Simulation summary

| crystal | space group | system | theory | remark | result |
|---|---|---|---|---|---|
| neutral Co atom interacting with a neutral Sn atom in vacuum | - | collision treated classically, repulsive wall only, lowest state found, as a function of relative translational energy | scalar-relativistic MP2 | not checked against measurements; less sure, as one determinant describes the pair poorly; far from CCSD(T), as second order isn't enough | elastic momentum-transfer cross section Qm at 100 eV 4.34 Å²; elastic momentum-transfer cross section Qm at 300 eV 2.77 Å² |
| decomposition of adsorbed cyclic CH(SiI2)CHCHCHCH to adsorbed cyclopentadienyl and adsorbed SiI2 on the silicon-terminated (011) surface of RhSi in the MnP structure (axes ordered b < a < c) | - | - | optB88-vdW//rev-vdW-DF2 | the same calculation in rev-vdW-DF2 missed its lab check | barrier height from the adsorbed reactant to the transition state 1.02 eV |
| surface of amorphous HfO2, initially clean, with HF adsorbed at an areal density of 15.1 nm⁻² | - | in-plane supercell area: 1.20 nm2 | r2SCAN+rVV10 | a rebuilt layer, which a real surface needn't reach; one patch of a glass that a learned potential made | mean Bader charge of added F bonded to 1 Hf -0.75 e; d_F-Hf (avg.), added F bound to 1 Hf 1.999 Å |
| amorphous Ta3N5 | - | reaction Ta-N + HF → Ta-F + H-N of one molecule with one Ta-N bond, at one 1.96 Å bond picked for a low transition state, with the attacked Ta bonded to 5 N, and the leaving N to 3 Ta at angles of 98° and 151° to the bond | r2SCAN+rVV10 | this method missed its lab check on reaction energies; a learned potential made the glass; other bonds change too; the search is unsure in glasses with a metal; the molecule falls apart with no barrier; the attacked bond doesn't fully break | E(product) − E(empty glass) − E(free molecule) -0.91 eV |
| *CH3N → *CH3 + *N on t-MoSi2(112) (tetragonal phase, Si-terminated) | - | - | harmonic transition-state theory on optB88-vdW//rev-vdW-DF2 | the same calculation in rev-vdW-DF2 missed its lab check on barriers | log10(kf/s⁻¹) at 200 °C -6.1; log10(kf/s⁻¹) at 300 °C -2.5; log10(kf/s⁻¹) at 400 °C 0.0 |
| CdTe | F-43m | slip by 1/2[1-10] on (111), in the shuffle set, with 2×10²⁰ free holes per cm³ | r2SCAN | not checked against measurements | γ_usf with in-plane atomic positions held fixed and relaxation along the plane normal 478 mJ/m²; fractional slip displacement at the energy maximum, relaxed only along the plane normal 0.5; maximum restoring stress, relaxation along the plane normal only 3.54 GPa |
| InGaZnO4 (amorphous, low density, 5.53 g/cm³) | - | O atom (bonded to 2 In and 2 Zn; 2.86 Å from the defect) at interstitial H (charge -1; as H on metal; nearest metals In at 1.9 Å, In at 2.0 Å, Zn at 2.2 Å, Ga at 3.2 Å and Zn at 3.3 Å) | r2SCAN | not checked against measurements; a learned potential made the glass; usually not the lowest form at this charge; without the cell's charged background, about 0.2 eV higher per unit of positive charge; with the core hole its sign may differ | initial-state O 1s core-level binding energy shift relative to the O average in the defect-free film -0.04 eV; initial-state chemical shift of the O 1s XPS binding energy from the same atom's defect-free value -0.22 eV |
| gaseous RuC4O4 in the saturated vapor over solid Ru3(CO)12 | - | molecular crystal, space group P21/c, 4 formula units per primitive cell | r2SCAN+rVV10//rev-vdW-DF2 | the same calculation in rev-vdW-DF2 missed its lab check on differences between like compounds; melting and decomposition are ignored | mol. frac. at temp. where VP is 1 Torr 3.5e-09 |
| gaseous Fe(OH) | - | name: hydroxoiron | r2SCAN-D4//ωB97X-D3(BJ) | the quartet is spin-contaminated, so the true gap may differ much; a ground state's spin is unsure | quartet-state electronic energy with respect to the sextet state 0.20 eV |
| Al2O3 on Ge(001) | - | O atom (bonded to 1 Ge at 1.72 Å and 1 Al at 1.78 Å with an angle of 164°; 1.4 Å into the amorphous Al2O3 from the interface) in a stack | r2SCAN ΔSCF on HSE06 geometries | atoms' shifts narrowly missed their lab check; one small model of the interface | O 1s core-level shift with respect to the mean binding energy in the a-Al2O3 interior -0.91 eV |
| clean (100) surface of MgO | - | surface Mg atom (bonded to 5 O, and to N of the adsorbate; 0.3 Å above the adsorbate-free surface's top heavy atom) beside the adsorbed product of the step SiMe3(NMe2) → SiMe3* + NMe2*, adsorbate coverage of 0.71 per nm² | r2SCAN+rVV10 | the product may have lower forms | min. Mg-O bond distance 2.04 Å; largest bond length d(Mg–O) 2.38 Å; Mg–N(ads) bond length 2.08 Å |
| MgO/BeO superlattice (rock salt, (110) orientation) | - | 1/1 stacking of cation planes, fully relaxed cell, P21 symmetry, pseudocubic setting a ≤ b | PBEsol | the same calculation in r2SCAN+rVV10 missed its lab check; the rock-salt cell is probably only metastable | soft TO mode frequency for E ∥ a 227 cm⁻¹; frequency of the soft mode polarized along b 313 cm⁻¹; soft TO mode frequency for E ∥ c 393 cm⁻¹; soft-mode share of the a-axis lattice permittivity 0.13; relative contribution of the soft mode to the lattice dielectric constant along b 0.21; Δε_soft/ε_ion along c 0.33 |